Computed values

monoclinic ZnCd5S2Te4 in Cm, no. 8 | SCAN (remark: doubtful: it includes the strain energy of another functional's geometry) | formation energy: -0.56 eV per atom
tetragonal GaCoMg in P4/nmm, no. 129 | hybrid DFT (HSE06) | stiffness matrix element C33: 120.0 GPa | stiffness matrix element C44: 14.67 GPa | Poisson's ratio (Voigt–Reuss–Hill average): 0.298 | longitudinal wave speed c_L in a polycrystal: 4.847 km/s | shear sound speed (polycrystalline): 2.600 km/s | Debye temperature from elastic wave velocities: 343.9 K
rhombohedral GaCu3Ca2 in R-3m, no. 166 | r²SCAN+rVV10 | electronic density of states near the Fermi level (within about 0.2 eV): 0.510 states/eV per atom
monoclinic C4H12CuN2O4 in P21/c, no. 14 | optB86b-vdW+U | largest single-site spin moment (m_max): 0.678 Bohr magnetons
orthorhombic ordered YSc0.5Al0.5N2 in Cmmm, no. 65 | DFT (r2SCAN) | directional harmonic mean hole mass ⟨1/m_h*⟩⁻¹: 0.365 m0 | Voigt–Reuss–Hill shear modulus: 119.1 GPa | VRH-averaged elastic modulus E: 292.3 GPa | Poisson's ratio (Voigt–Reuss–Hill average): 0.227 | longitudinal wave speed c_L in a polycrystal: 8.200 km/s
cubic barium metatitanate in Pm-3m, no. 221 | DFT (r2SCAN) (remark: doubtful) | directional harmonic mean hole mass ⟨1/m_h*⟩⁻¹: 1.188 m0
cubic SnAgRhHf in F-43m, no. 216, lattice parameters set to TiRhAgSn values | BLYP | electronic density of states near the Fermi level (within about 0.2 eV): 0.341 states/eV per atom | mean carrier speed at the Fermi energy: 3.287 10⁵ m/s
orthorhombic ordered GaTa0.5Nb0.5O4 in Cmmm, no. 65, at 6 GPa | DFT (r2SCAN) | bulk modulus K: 250 GPa
Hg2InAlCl4 in Cm | DFT-PBEsol | formation energy: -0.96 eV per atom
orthorhombic Zn6Au2AgTa3 in Cmmm, no. 65 | DFT (r2SCAN) | electronic density of states near the Fermi level (within about 0.4 eV): 0.350 states/eV per atom | Voigt–Reuss–Hill shear modulus: 54.71 GPa | VRH-averaged elastic modulus E: 146.1 GPa | Poisson's ratio (Voigt–Reuss–Hill average): 0.335 | longitudinal wave speed c_L in a polycrystal: 4.171 km/s | shear sound speed (polycrystalline): 2.076 km/s
orthorhombic ordered K2Na0.25Li0.75Sb in Imm2, no. 44 | PET-MAD-S 1.6 (machine-learned potential) | Voigt–Reuss–Hill shear modulus: 10.26 GPa | VRH-averaged elastic modulus E: 24.97 GPa | Poisson's ratio (Voigt–Reuss–Hill average): 0.217 | longitudinal wave speed c_L in a polycrystal: 3.384 km/s | shear sound speed (polycrystalline): 2.034 km/s | Debye temperature from elastic wave velocities: 204.2 K
rhombohedral ordered KPbAs0.5P0.5 in R3m, no. 160 | SevenNet-l3i5 (machine-learned potential) | stiffness matrix element C44: 3.80 GPa | Poisson's ratio (Voigt–Reuss–Hill average): 0.332 | longitudinal wave speed c_L in a polycrystal: 2.450 km/s | shear sound speed (polycrystalline): 1.230 km/s | Debye temperature from elastic wave velocities: 125.6 K